1. Si2C3 in C2/m: PBEsol+D3(BJ) average electron effective mass 0.58 m₀
2. chalcopyrite MgSiP2, +1% strain applied along the [100] axis: PBEsol+D3 average electron effective mass 0.33 m₀
3. YScO4 in Cm, (001)-plane biaxial strain: +0.5%: r2SCAN meta-GGA (remark: doubtful) average electron effective mass 4.34 m₀
4. PbAl2ZrO6 in R32: mTASK average electron effective mass 1.34 m₀
5. SrLa2RuO6 in R-3: DFT (PBEsol) (remark: doubtful: the gap is so narrow that the bands may be inverted) average electron effective mass 2.47 m₀
6. La3TiO4Cl5 in Pnma, (100)-plane biaxial strain: -2%: r2SCAN+D3(BJ) average electron effective mass 2.25 m₀
7. wolframite-type MgWO4 in P2/c, (001)-plane biaxial strain: +0.5%: DFT-LDA average electron effective mass 2.09 m₀
8. MgCd2Cl6 in C2/m: TASK average electron effective mass 0.63 m₀
9. Cs3Na6SbAs2O12 in I222: r2SCAN meta-GGA average electron effective mass 0.53 m₀
10. Sr4Zr3SnO12 in P4/mmm, at 2 GPa: mBJ average electron effective mass 0.59 m₀
11. CuSiSbS in R3m: r2SCAN meta-GGA average electron effective mass 0.23 m₀
12. wolframite-type ScTaO4 in P2/c, -2.4% uniaxial strain along [010]: r2SCAN meta-GGA (remark: doubtful) average electron effective mass 2.08 m₀
13. BiAs7Se12 in Pm: r2SCAN+D3(BJ) average electron effective mass 0.30 m₀
14. YInHf2O7 in Imma: HISS average electron effective mass 0.37 m₀
15. Au2HgSiS3Se in Cm: r2SCAN meta-GGA average electron effective mass 0.40 m₀
16. CS2 in Pbcn: DFT-LDA average electron effective mass 0.99 m₀